GaP, Cd–H complex (Cd_{Ga}–Hᵢ), charge 0, atom: Cd with 1 H at 1.99 Å and 3 P at 2.44 Å, part of the defect by r2SCAN ΔSCF (remark: such values missed their lab check, which had only other elements; one k-point can split like atoms by about 0.3 eV) => Cd 3d XPS chemical shift vs. Cd on the Ga site (q = -1) 0.95 eV, Cd 3d BE shift due to initial-state effects, relative to the Cd-on-Ga defect at q = -1 0.89 eV, final-state relaxation contribution to the Cd 3d BE shift (reference: Cd on the Ga sublattice at charge -1) 0.06 eV
perovskite SrZrO₃ with 2 Er substituting for Zr and 1 O vacancy per 8 formula units, most stable configuration found, stress-free, Pm symmetry by r2SCAN+rVV10 (remark: not checked against measurements; 4f levels left out) => O contribution to the valence band maximum 0.87, Er contribution to the valence band maximum 0.09, Er weight at the conduction band minimum (CBM) 0.52, Sr weight at the conduction band minimum (CBM) 0.24, O weight at the conduction band minimum (CBM) 0.22
the fourth transition state in the aqueous cleavage of the Si-N bond of Si(NH2)F2-N(SiH3)2 (a cluster model of silicon nitride) by HO2⁻ (keeping its O-O bond), 3 further explicit waters, etchant at 1 mol/L, associative path; at this point: 2 H transfers by ωB97M-V/SMD//B3LYP-D4 => Si–N(leaving group) Wiberg bond index 0.61, q_IAO(central Si) 1.84 e, intrinsic atomic orbital (IAO) charge of the departing nitrogen -1.32 e
rearranged clean β-Ga₂O₃(010) following O → 2 F substitution at 7.3 sites/nm², surface unit cell of 1.37 nm² by r2SCAN+rVV10 (remark: a rebuilt layer, which a real surface needn't reach) => back bonds broken per computational cell 10